Relaxed structures from a DFT study of the Ga vacancy at the Ga core of the 30° Shockley partial in GaP (F-43m)

They can include metastable forms and reference structures, such as a clean host or a free molecule. Learned potentials proposed many of the starting structures, and made any amorphous part.

The defect in the dipole's cell (Ga287P288, net moment 1 μB), relaxed in r2SCAN:
575
Lattice="20.6184 -18.908 0.9328 19.5518 18.908 -0.8187 0 0 15.4207" pbc="T T T"
P 12.013 9.051 -0.341
Ga 27.624 9.813 -0.278
P 16.533 5.898 -0.171
Ga 25.438 6.671 -0.182
P 18.738 9.035 -0.157
P 25.409 9.028 -0.196
Ga 14.254 9.842 -0.232
P 14.274 12.213 -0.223
P 21.068 2.74 -0.052
Ga 16.599 3.541 -0.102
Ga 23.285 3.525 -0.071
P 23.222 5.884 -0.133
Ga 18.765 6.675 -0.137
Ga 20.966 9.815 -0.149
P 20.967 12.175 -0.123
Ga 16.519 12.983 -0.142
Ga 23.188 12.957 -0.147
P 16.579 15.344 -0.074
P 23.211 15.317 -0.081
Ga 18.821 16.138 -0.038
P 12.474 -0.444 0.144
P 18.971 -0.401 0.073
Ga 14.63 0.396 0.059
Ga 21.189 0.382 0.06
Ga 25.822 -2.749 0.246
Ga 12.494 -2.812 0.279
P 28.168 -6.665 0.397
Ga 10.316 -6.066 0.449
P 30.42 -3.436 0.4
Ga 30.403 -5.82 0.486
P 10.347 -3.75 0.455
P 8.072 -6.75 0.567
Ga 5.863 -2.794 0.684
Ga 32.683 -2.685 0.801
P 5.907 -0.416 0.817
Ga 3.757 0.422 0.916
P 39.604 -0.4 1.026
Ga 37.382 0.396 1.053
P 4.06 2.771 1.147
P 32.838 -0.336 1.155
Ga 6.329 3.542 1.216
P 6.385 5.905 1.319
Ga 33.154 3.592 1.418
P 33.196 5.944 1.469
Ga 8.638 6.665 1.502
P 9.214 -0.606 1.615
P 10.986 2.696 1.627
P 30.942 2.879 1.62
Ga 28.756 6.714 1.617
P 28.744 9.063 1.632
Ga 10.892 9.866 1.562
Ga 13.214 3.532 1.738
P 13.161 5.894 1.662
P 26.553 5.901 1.741
Ga 15.399 6.684 1.739
P 15.382 9.047 1.709
Ga 24.3 9.809 1.741
Ga 26.605 3.54 1.804
P 19.884 5.888 1.8
Ga 22.109 6.669 1.794
P 22.078 9.028 1.776
Ga 17.619 9.825 1.765
P 17.632 12.188 1.788
P 24.294 12.167 1.764
Ga 19.864 12.972 1.812
P 28.853 -0.394 1.93
P 17.725 2.747 1.851
P 24.398 2.746 1.867
Ga 19.949 3.529 1.865
P 19.914 15.334 1.882
Ga 22.141 16.13 1.872
P 15.655 -0.4 2.04
P 22.311 -0.406 2.003
Ga 11.305 0.372 1.996
Ga 17.868 0.391 2.003
Ga 24.518 0.387 1.984
P 18.001 -16.146 2.097
Ga 20.225 -15.348 2.073
P 20.232 -3.546 2.116
Ga 15.78 -2.76 2.137
Ga 22.456 -2.763 2.124
P 20.292 -12.986 2.156
Ga 15.858 -12.187 2.212
Ga 22.524 -12.199 2.171
P 15.865 -9.83 2.241
P 22.547 -9.837 2.202
Ga 24.783 -9.054 2.249
Ga 18.086 -9.047 2.201
P 18.065 -6.688 2.189
P 24.776 -6.692 2.227
Ga 20.289 -5.904 2.176
P 13.574 -3.565 2.223
P 26.97 -3.538 2.214
Ga 30.92 0.61 2.22
Ga 13.612 -5.925 2.262
Ga 27.012 -5.897 2.298
Ga 9.19 -2.895 2.306
Ga 29.202 -2.706 2.256
P 29.278 -9.862 2.395
Ga 11.418 -9.082 2.368
P 11.405 -6.731 2.397
P 31.53 -6.661 2.445
Ga 6.958 -5.969 2.509
Ga 33.782 -5.903 2.637
P 6.975 -3.616 2.558
Ga 7.212 0.388 2.627
P 33.836 -3.541 2.706
Ga 36.099 -2.774 2.8
P 2.723 -0.408 2.843
Ga 0.521 0.403 2.883
P 36.327 -0.414 2.988
Ga 34.134 0.368 3.046
P 7.499 2.708 3.132
P 34.247 2.754 3.303
Ga 32.097 6.718 3.417
Ga 9.778 3.445 3.479
P 9.773 5.835 3.461
P 29.86 6.012 3.547
P 12.013 9.045 3.515
Ga 29.884 3.689 3.558
Ga 12.011 6.666 3.564
Ga 14.257 9.828 3.627
Ga 27.633 9.825 3.58
P 14.278 12.194 3.642
P 14.35 2.743 3.709
P 27.726 2.755 3.724
P 16.525 5.893 3.685
P 23.228 5.89 3.724
Ga 18.76 6.674 3.719
Ga 25.445 6.681 3.672
P 18.737 9.036 3.697
P 25.416 9.038 3.66
Ga 20.967 9.819 3.705
P 20.976 12.182 3.73
Ga 16.52 12.971 3.72
Ga 23.202 12.969 3.707
P 21.075 2.744 3.806
Ga 16.588 3.532 3.757
Ga 23.289 3.53 3.786
P 16.577 15.332 3.795
P 23.254 15.334 3.771
Ga 18.815 16.13 3.824
P 19.006 -0.401 3.93
P 25.609 -0.406 3.944
Ga 14.478 0.392 3.938
Ga 21.214 0.387 3.923
Ga 27.806 0.373 3.882
P 21.33 -16.139 3.993
Ga 16.901 -15.348 4.043
Ga 23.569 -15.342 4.013
Ga 19.117 -2.759 4.036
P 12.233 -0.419 4.041
P 16.961 -12.984 4.122
P 23.639 -12.981 4.101
Ga 19.183 -12.195 4.092
P 19.198 -9.833 4.125
Ga 21.427 -9.049 4.127
P 21.41 -6.689 4.113
Ga 16.954 -5.907 4.118
Ga 23.643 -5.909 4.14
P 23.588 -3.55 4.074
P 16.903 -3.549 4.062
Ga 12.441 -2.774 4.138
Ga 25.819 -2.758 4.109
Ga 25.882 -12.2 4.169
P 25.915 -9.833 4.19
Ga 14.759 -9.053 4.181
P 14.739 -6.698 4.175
P 28.171 -6.667 4.25
P 12.547 -9.848 4.264
Ga 28.159 -9.045 4.297
Ga 10.261 -5.907 4.313
Ga 30.413 -5.832 4.339
P 10.223 -3.515 4.325
P 30.44 -3.444 4.251
P 8.063 -6.727 4.425
Ga 5.934 -2.796 4.533
Ga 32.734 -2.737 4.641
P 6.182 -0.426 4.628
Ga 3.933 0.395 4.738
Ga 31.013 0.616 4.713
P 39.588 -0.409 4.905
P 33.076 -0.412 5.01
Ga 37.394 0.401 4.952
P 4.088 2.758 4.992
Ga 6.345 3.53 5.056
P 6.393 5.897 5.163
Ga 33.193 3.611 5.255
P 33.212 5.957 5.324
P 31.001 2.861 5.431
Ga 8.642 6.663 5.35
Ga 10.893 9.862 5.417
P 10.943 2.672 5.507
P 13.148 5.878 5.523
Ga 28.756 6.729 5.497
P 28.745 9.073 5.5
Ga 13.192 3.509 5.603
Ga 26.613 3.54 5.637
P 26.557 5.902 5.596
Ga 15.391 6.672 5.597
Ga 22.108 6.67 5.648
P 15.379 9.037 5.569
P 22.076 9.028 5.631
Ga 17.617 9.818 5.621
Ga 24.297 9.807 5.597
P 17.635 12.18 5.646
P 24.287 12.163 5.625
P 17.728 2.749 5.703
P 24.406 2.745 5.723
Ga 19.95 3.531 5.718
P 19.884 5.89 5.655
Ga 19.867 12.969 5.665
P 19.922 15.331 5.734
Ga 22.149 16.134 5.716
P 15.674 -0.404 5.839
P 29.088 -0.337 5.789
Ga 17.88 0.393 5.829
Ga 20.227 -15.341 5.931
P 22.322 -0.404 5.876
Ga 24.531 0.387 5.864
P 18.003 -16.14 5.955
P 20.293 -12.98 6.012
Ga 22.524 -12.189 6.028
P 18.068 -6.683 6.05
Ga 20.292 -5.902 6.036
P 13.577 -3.568 6.045
P 20.236 -3.543 5.979
Ga 15.782 -2.763 5.978
Ga 22.461 -2.761 5.986
Ga 11.176 0.363 6.046
Ga 15.874 -12.178 6.066
P 15.871 -9.823 6.101
P 22.551 -9.828 6.058
Ga 18.092 -9.042 6.059
Ga 24.788 -9.045 6.106
P 24.787 -6.681 6.082
Ga 13.618 -5.927 6.103
P 27 -3.519 6.066
Ga 29.239 -2.681 6.105
P 29.28 -9.865 6.249
Ga 11.421 -9.082 6.192
P 11.408 -6.734 6.19
Ga 27.027 -5.886 6.151
P 31.53 -6.666 6.304
Ga 6.952 -5.981 6.38
Ga 9.158 -2.892 6.375
Ga 33.786 -5.92 6.501
P 6.95 -3.632 6.453
P 33.84 -3.559 6.574
P 2.763 -0.402 6.641
Ga 36.1 -2.774 6.669
Ga 0.559 0.404 6.707
Ga 7.08 0.406 6.681
P 36.315 -0.41 6.882
Ga 34.131 0.427 6.939
P 7.46 2.736 7.009
P 9.155 -0.599 7.06
P 34.258 2.785 7.161
Ga 9.755 3.465 7.349
P 9.764 5.849 7.32
Ga 32.1 6.727 7.271
Ga 29.9 3.598 7.377
P 29.884 5.949 7.397
Ga 12.007 6.671 7.422
P 12.012 9.05 7.373
Ga 27.625 9.813 7.444
P 16.531 5.899 7.541
Ga 25.439 6.671 7.527
P 25.41 9.027 7.516
Ga 14.257 9.83 7.487
P 14.28 12.196 7.509
P 14.372 2.742 7.562
P 27.724 2.774 7.577
Ga 16.596 3.542 7.609
Ga 23.287 3.527 7.64
P 23.222 5.886 7.578
Ga 18.763 6.677 7.574
P 18.736 9.036 7.555
Ga 20.964 9.816 7.562
P 20.966 12.176 7.589
Ga 16.524 12.971 7.576
Ga 23.187 12.958 7.564
P 23.21 15.318 7.632
Ga 27.924 0.425 7.703
P 21.071 2.742 7.66
P 16.59 15.332 7.653
Ga 18.832 16.133 7.681
P 21.341 -16.138 7.843
P 18.977 -0.397 7.79
P 25.709 -0.394 7.788
Ga 14.626 0.397 7.77
Ga 21.198 0.384 7.785
Ga 16.923 -15.34 7.907
Ga 23.58 -15.343 7.858
P 23.644 -12.982 7.949
P 16.888 -3.542 7.919
P 23.609 -3.538 7.929
Ga 19.107 -2.755 7.893
P 12.471 -0.444 7.854
P 16.968 -12.978 7.98
Ga 19.19 -12.191 7.951
Ga 25.888 -12.208 8.018
P 19.206 -9.829 7.982
P 25.916 -9.838 8.044
Ga 14.751 -9.048 8.037
Ga 21.433 -9.044 7.984
P 14.725 -6.69 8.033
P 21.421 -6.683 7.968
Ga 16.945 -5.902 7.975
Ga 23.654 -5.899 7.995
Ga 12.493 -2.811 7.99
Ga 25.846 -2.752 7.965
P 12.53 -9.826 8.12
P 28.169 -6.67 8.107
P 30.425 -3.455 8.112
Ga 28.159 -9.049 8.152
Ga 10.316 -6.066 8.161
Ga 30.409 -5.843 8.2
P 10.346 -3.75 8.166
P 8.072 -6.751 8.284
Ga 5.863 -2.794 8.395
Ga 32.706 -2.766 8.495
P 5.905 -0.415 8.53
Ga 3.756 0.423 8.632
P 32.999 -0.414 8.831
P 39.646 -0.406 8.755
Ga 37.445 0.4 8.808
P 4.058 2.772 8.859
Ga 6.328 3.543 8.927
P 6.384 5.906 9.03
Ga 33.225 3.609 9.134
P 33.211 5.954 9.178
Ga 8.638 6.665 9.214
P 9.213 -0.605 9.325
P 10.985 2.696 9.338
P 30.999 2.9 9.335
Ga 28.768 6.694 9.346
Ga 10.891 9.869 9.277
Ga 31.029 0.608 9.369
Ga 13.212 3.532 9.449
P 13.16 5.895 9.374
P 26.558 5.9 9.449
P 15.382 9.045 9.429
P 28.75 9.048 9.354
Ga 26.608 3.542 9.509
P 19.882 5.889 9.51
Ga 15.398 6.682 9.454
Ga 22.106 6.67 9.504
P 22.077 9.029 9.486
Ga 17.619 9.824 9.479
Ga 24.298 9.81 9.451
P 17.633 12.185 9.507
P 24.293 12.167 9.474
Ga 19.864 12.97 9.526
P 17.723 2.747 9.56
P 24.407 2.743 9.571
Ga 19.947 3.531 9.574
P 19.916 15.331 9.602
Ga 22.142 16.129 9.588
P 22.354 -0.4 9.714
P 28.994 -0.374 9.735
Ga 11.303 0.372 9.707
Ga 17.863 0.392 9.713
Ga 24.58 0.387 9.708
P 18.016 -16.14 9.816
Ga 20.238 -15.343 9.788
P 20.242 -3.54 9.827
Ga 15.778 -2.76 9.848
Ga 22.469 -2.757 9.837
P 15.651 -0.401 9.75
P 20.299 -12.981 9.869
Ga 15.875 -12.18 9.924
Ga 22.53 -12.194 9.883
P 22.553 -9.83 9.914
Ga 18.092 -9.042 9.912
P 18.071 -6.683 9.899
P 24.786 -6.681 9.938
Ga 20.296 -5.899 9.887
P 13.573 -3.566 9.934
P 26.997 -3.521 9.932
P 15.871 -9.825 9.952
Ga 24.79 -9.046 9.96
Ga 13.612 -5.927 9.974
Ga 27.025 -5.887 10.011
Ga 9.19 -2.894 10.017
Ga 29.25 -2.731 10.003
P 29.278 -9.861 10.109
Ga 11.419 -9.085 10.082
P 11.405 -6.734 10.109
P 31.526 -6.657 10.169
Ga 6.957 -5.967 10.222
P 6.974 -3.614 10.27
Ga 7.212 0.389 10.338
Ga 33.777 -5.897 10.36
P 33.822 -3.534 10.442
Ga 36.09 -2.773 10.515
P 2.73 -0.409 10.565
Ga 0.53 0.403 10.617
P 36.316 -0.413 10.698
P 7.499 2.709 10.842
Ga 34.121 0.374 10.863
P 34.265 2.763 11.031
Ga 32.097 6.699 11.134
Ga 9.778 3.446 11.19
P 9.773 5.837 11.173
P 12.012 9.048 11.228
Ga 29.877 3.584 11.33
P 29.878 5.937 11.264
Ga 12.011 6.668 11.276
Ga 14.253 9.838 11.343
Ga 27.633 9.822 11.29
P 14.349 2.742 11.419
P 27.699 2.761 11.436
P 16.526 5.891 11.397
P 23.227 5.889 11.43
Ga 18.76 6.673 11.43
Ga 25.443 6.679 11.381
P 18.738 9.034 11.409
P 25.415 9.037 11.368
Ga 20.967 9.818 11.417
P 14.271 12.207 11.364
P 20.978 12.181 11.443
Ga 16.515 12.979 11.434
Ga 23.203 12.968 11.418
P 21.074 2.743 11.509
Ga 16.587 3.531 11.467
Ga 23.289 3.529 11.492
P 16.565 15.339 11.514
P 23.256 15.333 11.484
Ga 18.805 16.131 11.539
P 19.007 -0.403 11.631
Ga 14.475 0.391 11.648
Ga 21.215 0.385 11.619
P 21.333 -16.138 11.712
Ga 23.571 -15.34 11.727
Ga 19.116 -2.761 11.744
P 25.703 -0.388 11.66
Ga 27.935 0.416 11.733
Ga 16.916 -15.342 11.766
P 16.966 -12.98 11.837
P 23.641 -12.979 11.814
Ga 19.187 -12.191 11.806
P 19.202 -9.829 11.837
Ga 21.431 -9.043 11.838
P 21.418 -6.682 11.823
Ga 16.952 -5.911 11.828
P 16.902 -3.552 11.771
P 23.606 -3.538 11.784
Ga 12.44 -2.775 11.849
Ga 25.842 -2.742 11.834
P 12.231 -0.42 11.751
Ga 25.883 -12.197 11.881
P 25.916 -9.83 11.902
Ga 14.756 -9.062 11.893
P 14.737 -6.705 11.885
Ga 23.652 -5.898 11.852
P 12.543 -9.863 11.975
Ga 28.158 -9.039 12.01
P 28.17 -6.661 11.966
Ga 10.261 -5.909 12.024
P 10.222 -3.516 12.036
P 30.435 -3.429 11.994
P 8.062 -6.73 12.136
Ga 30.404 -5.813 12.064
Ga 5.935 -2.794 12.244
Ga 32.702 -2.587 12.336
P 6.186 -0.425 12.34
Ga 3.938 0.395 12.454
P 39.562 -0.407 12.624
P 32.704 -0.229 12.576
Ga 37.352 0.393 12.682
P 4.09 2.759 12.705
Ga 6.347 3.532 12.768
P 6.395 5.899 12.873
Ga 33.139 3.552 12.986
P 33.185 5.919 13.04
Ga 8.643 6.667 13.061
Ga 10.893 9.872 13.128
P 10.944 2.672 13.218
P 30.958 2.72 13.183
P 13.149 5.878 13.233
Ga 28.76 6.706 13.201
P 28.746 9.056 13.201
Ga 13.194 3.509 13.313
P 26.551 5.905 13.303
Ga 15.391 6.673 13.308
P 15.379 9.039 13.279
P 22.077 9.026 13.341
Ga 17.618 9.821 13.332
Ga 24.297 9.805 13.306
P 24.288 12.161 13.334
P 17.728 2.746 13.411
P 24.394 2.742 13.426
Ga 19.952 3.529 13.425
Ga 26.597 3.547 13.368
P 19.885 5.887 13.364
Ga 22.108 6.668 13.357
P 17.635 12.183 13.355
Ga 19.866 12.97 13.376
P 19.92 15.332 13.443
Ga 22.147 16.134 13.426
P 15.673 -0.407 13.546
Ga 17.879 0.39 13.532
Ga 24.522 0.38 13.547
Ga 20.222 -15.343 13.648
P 22.312 -0.407 13.566
P 29.211 -0.19 13.609
P 17.998 -16.145 13.677
P 20.292 -12.981 13.726
Ga 22.523 -12.188 13.74
Ga 20.288 -5.907 13.745
P 20.232 -3.547 13.686
Ga 15.78 -2.765 13.686
Ga 22.457 -2.764 13.69
Ga 15.854 -12.203 13.781
P 15.86 -9.841 13.812
P 22.553 -9.825 13.769
Ga 18.083 -9.052 13.77
Ga 24.791 -9.037 13.817
P 18.062 -6.692 13.759
P 24.793 -6.67 13.794
Ga 13.616 -5.931 13.812
P 13.576 -3.571 13.755
P 27.021 -3.487 13.786
Ga 29.254 -2.555 13.833
Ga 11.177 0.363 13.757
Ga 11.418 -9.09 13.902
P 11.407 -6.74 13.899
Ga 27.034 -5.859 13.866
P 29.281 -9.86 13.96
P 31.525 -6.655 14.017
Ga 6.951 -5.979 14.088
Ga 9.158 -2.892 14.085
Ga 33.765 -5.861 14.202
P 6.951 -3.63 14.163
P 33.798 -3.487 14.272
Ga 36.062 -2.745 14.373
P 2.756 -0.402 14.351
Ga 0.548 0.402 14.415
Ga 7.085 0.407 14.392
P 36.164 -0.38 14.568
Ga 33.891 0.412 14.556
P 7.463 2.737 14.719
P 9.158 -0.599 14.772
P 34.223 2.764 14.885
P 9.766 5.85 15.03
Ga 32.08 6.711 14.984
Ga 9.757 3.466 15.059
Ga 29.872 3.551 15.095
P 29.869 5.924 15.101
Ga 12.009 6.672 15.131
P 14.374 2.742 15.272
P 27.683 2.758 15.294
Ga 27.823 0.383 15.359
P 25.618 -0.401 15.492
P 21.34 -16.14 15.555
Ga 16.885 -15.354 15.617
Ga 23.578 -15.344 15.569
P 16.885 -3.546 15.628
P 23.592 -3.548 15.637
Ga 19.103 -2.759 15.6
P 16.955 -12.99 15.693
P 23.644 -12.982 15.659
Ga 19.177 -12.199 15.661
Ga 25.888 -12.207 15.728
P 19.198 -9.837 15.692
Ga 14.744 -9.057 15.747
Ga 21.426 -9.05 15.693
P 14.722 -6.697 15.742
P 21.413 -6.69 15.678
Ga 16.941 -5.907 15.685
Ga 23.644 -5.906 15.704
P 12.523 -9.837 15.83
P 25.916 -9.837 15.753
Ga 28.158 -9.044 15.861
